First-principles data

With r²SCAN, we obtain for ScAuGa in P-6m2, hexagonal a mean Bader effective charge Q_B of Sc of 1.63 e, a mean Bader effective charge Q_B of Au of -1.44 e and a mean Bader effective charge Q_B of Ga of -0.18 e.
With r²SCAN, we obtain for BaPtZnGe2 in I-4m2 a mean Bader effective charge Q_B of Ba of 1.27 e, a mean Bader effective charge Q_B of Pt of -0.98 e, a mean Bader effective charge Q_B of Zn of 0.26 e and a mean Bader effective charge Q_B of Ge of -0.27 e.
With r2SCAN+rVV10, we obtain for Cs6SrCl8 in R-3, rhombohedral a mean Bader effective charge Q_B of Cs of 0.86 e, a mean Bader effective charge Q_B of Sr of 1.61 e and a mean Bader effective charge Q_B of Cl of -0.84 e.
Calculations on BaNiP in P21/c with r²SCAN yield a mean Bader effective charge Q_B of Ba of 1.25 e, a mean Bader effective charge Q_B of Ni of -0.16 e and a mean Bader effective charge Q_B of P of -1.09 e.